Computed values

Compound	Symmetry	Method	Remark	Volume per atom [Å³ per atom]
Mg₂Mn₃O₈	P6₃mc, #186	HISS	doubtful: the cells may differ in a second way, such as a distortion that only some of them made, so their differences needn't come from the stated change	10